DFT results

| Crystal | Space group | Case | Functional | Remark | Result |
|---|---|---|---|---|---|
| tetragonal Al₂Ag₂La | P4/nmm | neutral vacancy on the Al sublattice (V(Al)) (5-fold site), 40-atom supercell, elemental reference states | PBEsol | - | formation energy 1.6 eV |
| TiNb2 | Cmcm | (001) surface, 4.7 Å film | SevenNet-0 (machine-learned potential) | - | surface energy γ 1.9 J/m2 |
| rhombohedral SnCuAu₂ | R3m | substitutional Zn impurity at the Au site (Zn(Au)) (11-fold site), 3.85% Zn doping | r2SCAN | doubtful | density of states within about 0.4 eV of the Fermi energy 0.280 states/eV per atom |
| hexagonal AlCo₃Hf₂ | P6₃/mmc | - | r2SCAN | - | density of states within about 0.4 eV of the Fermi energy 0.810 states/eV per atom; G_H 79.64 GPa; Young's modulus (Voigt–Reuss–Hill average) 208.9 GPa; elastic stiffness c11 345.6 GPa; elastic stiffness c12 84.82 GPa; elastic stiffness c13 120.0 GPa |
| 2H-WS₂ | - | neutral Ar interstitial (Arᵢ), tungsten-rich, 24 atoms/cell | r2SCAN | doubtful: it includes the strain energy of another functional's geometry | formation energy 3.8 eV |
| monoclinic Hg₃Cd₄Te₇ | Cm | substitutional As impurity at the Te site (As(Te)) (site 1 of 7), 1 of 21 replaced | r2SCAN | - | length of lattice vector a 8.007 Å; b 4.622 Å; unit-cell parameter c 26.55 Å; average bond length at the dopant site (4 nearest neighbors) 2.591 Å; change in cell volume per atom -1.211 % |
| CaCu2P2 | P4/nmm | (100) surface, 7.9 Å film | BEEF-vdW | - | E_vac − E_F 4.5 eV |
| MoNi8 | I4/mmm | (100) surface, 11.2 Å film | EAM (force field) | - | surface energy γ 2.0 J/m2 |
| In3Ga2PAs4 | Cm | - | SevenNet-l3i5 (machine-learned potential) | - | G_H 27.96 GPa; Young's modulus (Voigt–Reuss–Hill average) 71.42 GPa; ν (Hill average) 0.278; empirically predicted hardness H_V 4.221 GPa; longitudinal acoustic velocity (polycrystalline average) 4.223 km/s; transverse acoustic velocity v_T in polycrystalline form 2.343 km/s |
| tetragonal GaZnMn₂ | P4/mmm | substitutional In impurity at the Ga site (In(Ga)), 1 of 8 replaced | r2SCAN | - | length of lattice vector a 3.962 Å; unit-cell parameter c 3.651 Å; average bond length at the dopant site (12 nearest neighbors) 2.781 Å; change in cell volume per atom 4.763 % |
| orthorhombic Al₂Fe₃ | Fdd2 | (100) surface, slab thickness = 6.4 Å | PBEsol | doubtful: the cells may differ in a second way, such as a distortion that only some of them made, so their differences needn't come from the stated change | E_vac − E_F 4.8 eV |
| monoclinic AuAsTe | Cm | - | HSE06 | - | density of states within about 0.2 eV of the Fermi energy 0.247 states/eV per atom; ⟨v_F⟩ 7.659 10⁵ m/s |
| orthorhombic Mg₈S₃O₂SeTe₂ | Pmm2 | - | MACE-MPA-0 (machine-learned potential) | doubtful: it relaxed to a cell whose proportions differ from the given one's by over 8% | atomic volume 23 A^3/atom |
| HfS2Br2 | C2/m | - | HSE06+D3 | - | mean interlayer d-spacing 6.666 Å |
| tetragonal CrMn₂CGe | I4/mcm | (100) surface, slab thickness = 10.4 Å | vdW-DF | - | net magnetization 1.0 Bohr magnetons per atom |
| tetragonal NbHfAlO₆ | P4₂nm | - | M06-SX | - | calculated widest band gap in the vicinity of the Fermi level 4.684 eV; calculated HOMO-LUMO gap 4.684 eV |
| monoclinic HfGe₃O₈ | P2/m | - | HSE06 | - | calculated widest band gap in the vicinity of the Fermi level 3.476 eV; calculated HOMO-LUMO gap 3.476 eV |
| tetragonal SnGa₆Ag | P4/mmm | substitutional Cu impurity at the Ag site (Cu(Ag)), 1 of 4 replaced | HSE06 | - | density of states within about 0.4 eV of the Fermi energy 0.323 states/eV per atom |
| Nb2Ti3C5 | C2/m | (110) surface, 8.7 Å film | r2SCAN | - | E_vac − E_F 3.5 eV |
| monoclinic Zn₂MgTe₃ | Cc | substitutional Br impurity at the Te site (Br(Te)) (site 3 of 3), 1 of 18 replaced | HSE06 | - | substitutional energy 1.3 eV |
| triclinic Pd₃As | P1 | substitutional Si impurity at the As site (Si(As)), 1 of 8 replaced | MACE-MPA-0 (machine-learned potential) | - | substitutional energy -1.0 eV |
| monoclinic Fe₂ScYCGe₂ | Cm | (010) surface, slab thickness = 9.6 Å | MACE-MPA-0 (machine-learned potential) | - | surface energy γ 1.7 J/m2 |
| orthorhombic SnCdGeO₄ | Pmc2₁ | - | HSE06 | - | calculated widest band gap in the vicinity of the Fermi level 1.126 eV; calculated HOMO-LUMO gap 1.126 eV |
| orthorhombic Ru₂ScKO₆ | Imm2 | - | r2SCAN | - | length of lattice vector a 5.575 Å; b 7.579 Å; unit-cell parameter c 5.374 Å; crystal density 5.590 g cm⁻³; mean nearest-neighbour (NN) spacing 2.024 Å; shortest interatomic distance 1.924 Å |
| trigonal Al₂In₄N₅P | P3m1 | substitutional C impurity at the N site (C(N)) (site 5 of 5), 1 of 15 replaced | r²SCAN+D3(BJ)-ATM | - | substitutional energy 2.7 eV |
| tetragonal InAg₈ | I4/mmm | (100) surface, slab thickness = 8.7 Å | HSEsol | - | E_vac − E_F 4.2 eV |
| monoclinic Pd₂Pt₄V | C2/m | (100) surface, slab thickness = 8.6 Å | rMS-RPBEl | - | density of states within about 0.2 eV of the Fermi energy 1.166 states/eV per atom |
| tetragonal Ni₃RuY₄ | P4/mmm | (110) surface, slab thickness = 11.8 Å | SOGGA | - | calculated energy gap 0.0 eV |
| rhombohedral GaMg₃Ca₂ | R-3m | substitutional Zn impurity at the Ga site (Zn(Ga)), 1 of 4 replaced | HSE06 | - | substitutional energy 0.3 eV |
| tetragonal Mo₄V₃ | I4/mmm | (100) surface, slab thickness = 6.1 Å | r2SCAN | - | surface energy γ 3.4 J/m2 |
| orthorhombic Ni₂KSb₂P₂ | Immm | (100) surface, slab thickness = 9.4 Å | PBEsol | - | density of states within about 0.2 eV of the Fermi energy 0.481 states/eV per atom |
| orthorhombic V₂CaO₅ | Pmmn | substitutional Sc impurity at the vanadium site (Sc(V)), 1 of 8 replaced | r2SCAN | - | length of lattice vector a 3.584 Å; b 11.40 Å; unit-cell parameter c 4.943 Å; average distance from the dopant atom to the nearest neighboring atom 1.853 Å; change in cell volume per atom 1.455 % |